- OH-terminated m-HfO$_{2}$(001) (7.6 bridging OH nm⁻²), surface O atom (bonded to 2 Hf; accepting an H bond from O; 0.9 Å below the adsorbate-free surface's top heavy atom) beside the adsorbed product of the step O-H* + O-HfCl3* → (O)2HfCl2* + HCl (earlier: HfCl4 binds at O-H and loses Cl as HCl), coverage = 0.95/nm2: HSE06 ΔSCF on r²SCAN+rVV10 geometries (remark: its lab check passed, but had no case like this; the product may have lower forms) O 1s core-level binding energy (CLBE, from the surface's pre-adsorption vacuum level, aligned to one measured peak) 534.57 eV, O 1s CLS relative to the substrate component -0.74 eV
- ZnO(0001) (wurtzite, hydroxylated, 5.6 bridging OH/nm²), surface O atom (bonded to 2 Zn, and to In of the adsorbate; 0.2 Å above the adsorbate-free surface's top heavy atom) beside the adsorbed product of the step O-InEt2* + H2O → O-InEt(OH)* + C2H6 (earlier: InEt3 binds at O-H and loses Et as C2H6), coverage = 0.92/nm2: PBEsol ΔSCF on r²SCAN+rVV10 geometries (remark: its lab check passed, but had no case like this; the slab has an unscreened polarization field; the slab's own field lowers the top's lines by roughly 0.2 eV against the substrate's; the product may have lower forms) O 1s core-level binding energy (CLBE, from the surface's pre-adsorption vacuum level, aligned to one measured peak) 532.64 eV, O 1s CLS relative to the substrate component -0.88 eV
- bare ($\bar{1}$11) surface of monoclinic ZrO$_{2}$, surface O atom (bonded to 2 Zr, and to Al of the adsorbate; level with the adsorbate-free surface's top heavy atom) beside intact adsorbed AlCl3, coverage = 0.75/nm2: r²SCAN ΔSCF on r²SCAN+rVV10 geometries (remark: its lab check passed, but had no case like this; at best metastable, as a reacted form is lower) O 1s core-level binding energy (CLBE, from the surface's pre-adsorption vacuum level, aligned to one measured peak) 535.30 eV, O 1s CLS relative to the substrate component 0.16 eV, O 1s core-level shift excluding final-state screening, relative to the same line of the substrate -0.40 eV, final-state term of ΔE$_{B}$(O 1s) relative to the substrate peak 0.56 eV
- clean GaAs(110), O atom (bonded to C, and to Ga of the surface) of intact adsorbed HCOOH, coverage = 0.74/nm2: HSE06 ΔSCF on r²SCAN+rVV10 geometries (remark: its lab check passed, but had no case like this; less sure, as electrons probably drifted into a level that the hole pulls down) O 1s core-level binding energy (CLBE, from the surface's pre-adsorption vacuum level, aligned to one measured peak) 537.96 eV
- α-cristobalite SiO$_{2}$(101) with 4.9 Q³ silanols/nm², surface O atom (bonded to Si, and to Mg of the adsorbate; 0.3 Å below the adsorbate-free surface's top heavy atom) beside the adsorbed product of the step O-Mg(C5H5)* + O3 → O-Mg(C5H5O3)* (earlier: MgCp2 binds at O-H and loses Cp as CpH), coverage = 0.61/nm2: r²SCAN ΔSCF on r²SCAN+rVV10 geometries (remark: its lab check passed, but had no case like this; the product may have lower forms) O 1s core-level binding energy (CLBE, from the surface's pre-adsorption vacuum level, aligned to one measured peak) 535.73 eV, O 1s CLS relative to the substrate component -2.24 eV, O 1s core-level shift excluding final-state screening, relative to the same line of the substrate -2.01 eV, final-state term of ΔE$_{B}$(O 1s) relative to the substrate peak -0.23 eV
- bare NiSi(010), in the setting Pnma, whose b is the shortest axis, O atom (bonded to C and Al, and to Si of the surface) of intact adsorbed AlMe2(OiPr), coverage 0.44 per nm²: r²SCAN ΔSCF on r²SCAN+rVV10 geometries (remark: its lab check passed, but had no case like this; the thin slab distorts; the surface is metastable, as it has a lower form; at best metastable, as a reacted form is lower) binding energy of the O 1s photoemission line (zero at the Fermi level, calibrated using one measured line) 532.59 eV
- hydroxyl-terminated α-Al$_{2}$O$_{3}$(0001) at a bridging OH coverage of 15.3 nm⁻², surface O atom (bonded to 2 Al, and to Al of the adsorbate; accepting an H bond from O; level with the adsorbate-free surface's top heavy atom) beside the adsorbed product of the step O-AlH2(NEtMe2)* + H2O → O-AlH(OH)(NEtMe2)* + H2 (earlier: AlH3(NEtMe2) binds at O-H and loses H as H2), coverage = 0.73/nm2: HSE06 ΔSCF on r²SCAN+rVV10 geometries (remark: its lab check passed, but had no case like this; the product may have lower forms) O 1s core-level binding energy (CLBE, from the surface's pre-adsorption vacuum level, aligned to one measured peak) 533.38 eV, O 1s CLS relative to the substrate component -0.77 eV
- adsorbate-free Mo(110), O atom (bonded to H and P; one of 2 alike) of intact adsorbed BuPO3H2, coverage = 0.65/nm2: RPBE ΔSCF on r²SCAN+rVV10 geometries (remark: its lab check passed, but had no case like this) binding energy of the O 1s photoemission line (zero at the Fermi level, calibrated using one measured line) 533.17 eV
- distorted cubic TaN(100) without adsorbates, O atom (bonded to C and Si, and to Ta of the surface; O-C 1.44 Å, O-Si 1.70 Å, O-surface Ta 2.23 Å) of intact adsorbed Si(OEt)4, coverage = 0.65/nm2: r²SCAN ΔSCF on r²SCAN+rVV10 geometries (remark: its lab check passed, but had no case like this; the thin slab distorts; the surface is metastable, as it has a lower form; the slab is probably too thin, so it may be 0.4 eV off; the hole is probably overscreened in this small cell) binding energy of the O 1s photoemission line (zero at the Fermi level, calibrated using one measured line) 533.98 eV
- bare (111) slab of bixbyite-phase In$_{2}$O$_{3}$, surface O atom (bonded to In, and to Ta of the adsorbate; 1.0 Å above the adsorbate-free surface's top heavy atom) beside reacted TaCl5 (split into Cl4Ta (on In and O) and Cl (on In)), coverage = 0.56/nm2: PBEsol ΔSCF on r²SCAN+rVV10 geometries (remark: its lab check passed, but had no case like this; other products may be lower) O 1s core-level binding energy (CLBE, from the surface's pre-adsorption vacuum level, aligned to one measured peak) 535.70 eV, O 1s CLS relative to the substrate component 0.59 eV
- hydroxylated hexagonal La2O3(0001), with 10.0 OH per nm², O atom (in AlClHO; bonded to H and Al; accepting an H bond from O) of the adsorbed product of the step O-AlCl2* + H2O → O-AlCl(OH)* + HCl (earlier: AlCl3 monomer binds at O-H and loses Cl as HCl), coverage 0.83 per nm²: PBEsol ΔSCF on r²SCAN+rVV10 geometries (remark: its lab check passed, but had no case like this; one of several forms of this termination; the surface is metastable, as it has a lower form; the product may have lower forms; a little less sure, as it converged slowly) O 1s core-level binding energy (CLBE, from the surface's pre-adsorption vacuum level, aligned to one measured peak) 535.63 eV
- hydroxylated anatase TiO$_{2}$ (001) facet with 4.7 singly coordinated OH groups per nm², surface O atom (bonded to H and 2 Ti; donating an H bond to O; 1.2 Å below the adsorbate-free surface's top heavy atom; one of 2 alike) beside the adsorbed product of the step O-H* + Zr(NMe2)4 → O-Zr(NMe2)3* + HNMe2, coverage = 0.78/nm2: r²SCAN ΔSCF on r²SCAN+rVV10 geometries (remark: its lab check passed, but had no case like this; the real surface's full reconstruction is left out; the product may have lower forms) O 1s core-level binding energy (CLBE, from the surface's pre-adsorption vacuum level, aligned to one measured peak) 536.62 eV, O 1s CLS relative to the substrate component 0.97 eV, O 1s core-level shift excluding final-state screening, relative to the same line of the substrate 0.05 eV, final-state term of ΔE$_{B}$(O 1s) relative to the substrate peak 0.92 eV
- a-InGaZnO$_{4}$ functionalized with OH at 6.9 groups/nm², surface O atom (bonded to H and In, and to In of the adsorbate; 0.4 Å above the adsorbate-free surface's top heavy atom) beside intact adsorbed (3-dimethylaminopropyl)dimethylindium, coverage = 0.86/nm2: HSE06 ΔSCF on r²SCAN+rVV10 geometries (remark: its lab check passed, but had no case like this; one small patch, and a learned potential made the glass; the surface is metastable, as it has a lower form; partly dissociated, with a bond stretched by over 18%; a bond of the surface opens) O 1s core-level binding energy (CLBE, from the surface's pre-adsorption vacuum level, aligned to one measured peak) 536.19 eV, O 1s CLS relative to the substrate component 1.65 eV
- adsorbate-free Cu(111), O atom (in C4H10AlO; bonded to C and Al, and to Cu of the surface) of the adsorbed product of the step AlMe2(OiPr) → AlMe(OiPr)* + Me*, coverage = 1.14/nm2: RPBE ΔSCF on r²SCAN+rVV10 geometries (remark: its lab check passed, but had no case like this; the product may have lower forms) binding energy of the O 1s photoemission line (zero at the Fermi level, calibrated using one measured line) 531.05 eV
- β-Si3N4(0001) with 6.0 OH and 6.0 NH per nm², surface O atom (bonded to Si, and to Al of the adsorbate; accepting an H bond from N; 0.1 Å below the adsorbate-free surface's top heavy atom) beside intact adsorbed AlMe2Cl, coverage 0.67 per nm²: PBEsol ΔSCF on r²SCAN+rVV10 geometries (remark: its lab check passed, but had no case like this; the surface is metastable, as it has a lower form; a bond of the surface opens) O 1s core-level binding energy (CLBE, from the surface's pre-adsorption vacuum level, aligned to one measured peak) 536.37 eV
- adsorbate-free Ni(111), O atom (in CO; bonded to C) of reacted Mo(CO)6 (split into C5MoO5 (on Ni) and CO (on Ni)), coverage = 1.20/nm2: RPBE ΔSCF on r²SCAN+rVV10 geometries (remark: its lab check passed, but had no case like this; other products may be lower) binding energy of the O 1s photoemission line (zero at the Fermi level, calibrated using one measured line) 530.71 eV
- clean GaN(10$\bar{1}$0), O atom (in O4Ru; bonded to Ru, and to N of the surface) of reacted RuO4 (split into O3Ru (on Ga and N) and O (on Ga)), coverage = 1.01/nm2: PBEsol ΔSCF on r²SCAN+rVV10 geometries (remark: its lab check passed, but had no case like this; other products may be lower; less sure, as electrons probably drifted into a level that the hole pulls down) O 1s core-level binding energy (CLBE, from the surface's pre-adsorption vacuum level, aligned to one measured peak) 537.53 eV
- bare β-Ga2O3(010), surface O atom (bonded to 2 Ga, and to Hf of the adsorbate; 0.5 Å above the adsorbate-free surface's top heavy atom) beside intact adsorbed HfCl4, coverage 0.73 per nm²: HSE06 ΔSCF on r²SCAN+rVV10 geometries (remark: its lab check passed, but had no case like this; the surface is metastable, as it has a lower form; at best metastable, as a reacted form is lower; a bond of the surface opens) O 1s core-level binding energy (CLBE, from the surface's pre-adsorption vacuum level, aligned to one measured peak) 537.26 eV, O 1s CLS relative to the substrate component 0.97 eV
- clean Cu$_{2}$O(111), surface O atom (bonded to 3 Cu, and to Hf of the adsorbate; 0.1 Å above the adsorbate-free surface's top heavy atom) beside reacted Hf(MeCp)2Me(OMe) (split into C13H17HfO (on O) and CH3 (on Cu)), coverage = 0.81/nm2: HSE06 ΔSCF on r²SCAN+rVV10 geometries (remark: its lab check passed, but had no case like this; another termination may be more stable; the surface is metastable, as it has a lower form; includes a rearrangement of the slab; other products may be lower) O 1s core-level binding energy (CLBE, from the surface's pre-adsorption vacuum level, aligned to one measured peak) 536.05 eV, O 1s CLS relative to the substrate component 0.38 eV
- Ge(100)-(2×1), with one OH and one H on each dimer, and every OH on the same side of the row, surface O atom (bonded to Ge, and to Zr of the adsorbate; level with the adsorbate-free surface's top heavy atom) beside the adsorbed product of the step O-H* + ZrCp(NMe2)3 → O-Zr(C5H5)(NMe2)2* + HNMe2, coverage 0.78 per nm²: HSE06 ΔSCF on r²SCAN+rVV10 geometries (remark: its lab check passed, but had no case like this; the product may have lower forms) O 1s core-level binding energy (CLBE, from the surface's pre-adsorption vacuum level, aligned to one measured peak) 534.61 eV
- clean In$_{0.5}$Ga$_{0.5}$As(110), O atom (in O2; bonded to O, and to As of the surface) of reacted O3 (split into O2 (on As and Ga) and O (on As and Ga)), coverage = 0.69/nm2: PBEsol ΔSCF on r²SCAN+rVV10 geometries (remark: its lab check passed, but had no case like this; the alloy is an ordered stand-in; other products may be lower; less sure, as electrons probably drifted into a level that the hole pulls down) O 1s core-level binding energy (CLBE, from the surface's pre-adsorption vacuum level, aligned to one measured peak) 536.58 eV
- Si(100)-(2×1), with one Cl on each dimer atom, O atom (in C4H12O4Ti; bonded to C and Ti; O-C 1.40 Å, O-Ti 1.81 Å; one of 2 alike) of reacted Ti(OMe)4 (turned into C4H12ClO4Ti (with Cl from the slab, on Si)), coverage 0.85 per nm²: r²SCAN ΔSCF on r²SCAN+rVV10 geometries (remark: its lab check passed, but had no case like this; other products may be lower) O 1s core-level binding energy (CLBE, from the surface's pre-adsorption vacuum level, aligned to one measured peak) 536.50 eV
- diamond(111):H with one H bonded to every top-layer C, O atom (in ClMoO2; bonded to Mo; one of 2 alike) of the adsorbed product of the step C-H* + MoO2Cl2 → C-MoO2Cl* + HCl, coverage = 1.14/nm2: HSE06 ΔSCF on r²SCAN+rVV10 geometries (remark: its lab check passed, but had no case like this; the product may have lower forms; less sure, as electrons probably drifted into a level that the hole pulls down) O 1s core-level binding energy (CLBE, from the surface's pre-adsorption vacuum level, aligned to one measured peak) 535.11 eV
- bare InP(110), O atom (bonded to Ru, and to In of the surface; one of 2 alike) of intact adsorbed RuO4, coverage 0.68 per nm²: HSE06 ΔSCF on r²SCAN+rVV10 geometries (remark: its lab check passed, but had no case like this; partly dissociated, with a bond stretched by over 18%; at best metastable, as a reacted form is lower; less sure, as electrons probably drifted into a level that the hole pulls down) O 1s core-level binding energy (CLBE, from the surface's pre-adsorption vacuum level, aligned to one measured peak) 534.90 eV